the second transition state in the aqueous cleavage of the Si-O bond of Si(OSiH3)3-OH (a cluster model of SiO2) by HO2⁻ (keeping its O-O bond), 3 further explicit waters, etchant at 1 mol/L, associative path; at this point: Si-O breaks and H transfer | ωB97M-V/SMD//B3LYP-D4 | Wiberg bond order between the central Si and the leaving O: 0.26 | IAO charge on the central Si atom: 1.86 e | leaving O atom charge (IAO): -0.75 e
third transition state in the aqueous cleavage of the Si-O bond of Si(OSiH3)(OH)2-OSiH3 (a cluster model of SiO2) by water (helped by acetic acid), 3 further explicit waters, etchant at 1 mol/L, associative path; at this point: H transfer | ωB97M-V/SMD//B3LYP-D4 | Wiberg bond order between the central Si and the leaving O: 0.44 | IAO charge on the central Si atom: 1.87 e | leaving O atom charge (IAO): -0.90 e
first intermediate in the aqueous cleavage of the Si-O bond of Si(OSiH3)(OH)F-OSiH3 (a cluster model of SiO2) by water, 3 further explicit waters, in pure water, associative path; at this point: adduct | ωB97M-V/SMD//B3LYP-D4 | Wiberg bond order between the central Si and the leaving O: 0.69 | IAO charge on the central Si atom: 1.92 e | leaving O atom charge (IAO): -1.02 e
third transition state in the aqueous cleavage of the Si-O bond of SiF2-O in the ring SiF2O(SiH2O)3 (a cluster model of SiO2) by water, 3 further explicit waters, in pure water, associative path; at this point: Si-O breaks and H transfer | ωB97M-V/SMD//B3LYP-D4 | Wiberg bond order between the central Si and the leaving O: 0.38 | IAO charge on the central Si atom: 1.96 e | leaving O atom charge (IAO): -0.90 e